Calculated properties

2H-WTe2 (space group P6_3/mmc) by r2SCAN+rVV10 -> formation enthalpy -0.1 eV atom⁻¹; vs experiment: WTe2 (Pmn21): formation enthalpy = -0.131 eV/atom (single crystal, 298.15 K, fluorine combustion calorimetry)
Ba3Ta6Si4O26 (space group P-62m) by HSE06 -> calculated direct gap Eg^dir 4.65 eV
B1 Ga1 P2 (space group I-42d), temperature: 300 by Boltzmann equation in the hybrid HSE06 -> directionally averaged HSE06 κL at 300 K 75.0 W/mK, lowest principal lattice thermal conductivity (LTC) at 300 K from an HSE06 phonon BTE calculation 69.12 W/mK, ratio of maximum to minimum directional lattice thermal conductivity at 300 K from the Boltzmann transport equation with HSE06 1.12, mode-averaged relative phonon linewidth ⟨Γ/ω⟩ (HSE06 + BTE, 300 K) 0.30 %, HSE06 BTE fraction of phonon thermal conductivity arising from intermode tunneling at 300 K 0.00 %
Ag3 Cu1 Si2 Te6 (space group P1), temperature: 300, bands: hse06, carriers: holes, doping: 19 by AMSET without the carriers' screening of phonons (r2SCAN's bands fitted to HSE06's, with spin-orbit coupling) -> AMSET-calculated hole mobility μh at 300 K 295 cm2/V·s, AMSET hole mobility along the second-best axis at 300 K 169 cm2/V·s, ratio of POP to total scattering rate for holes in the pristine crystal at T = 300 K 91 %, 1/τ_POP (holes, pure crystal, 300 K) 16.2 per ps, AMSET carrier mobility at a p-type doping level of 10¹⁹ cm⁻³ and T = 300 K 133 cm2/V·s, hole conductivity σp from AMSET (10¹⁹ holes/cm³, 300 K) 214 S/cm
Ge2 Se3 (space group Cmcm) by r2SCAN -> calculated EP at the smallest direct gap 0.00 eV
(213) Al1 Au1 S2 surface (space group I-42d) by r2SCAN (remark: perhaps lowered by a distortion) -> specific surface energy 0.3 J m-2
NiHfO3 (space group R3c) by harmonic phonons (r2SCAN+U, with PBEsol+U's Born charges) -> minimum Γ-point optical phonon frequency using r2SCAN with a Hubbard U correction (imaginary modes negative) 144 1/cm, r2SCAN+U maximum zone-center phonon frequency without the nonanalytic correction 751 1/cm, lowest vibrational frequency among modes that double the unit cell (r2SCAN with Hubbard U, negative for an unstable mode) 83 1/cm, largest imaginary phonon frequency (r2SCAN+U, reported as negative, 0 if none) 0 1/cm, phonon ω_max (r2SCAN+U) 751 1/cm, average phonon frequency (r2SCAN+U) 344 1/cm
CdBe5Se6 (space group R3) by HSE06 -> formation enthalpy -0.9 eV atom⁻¹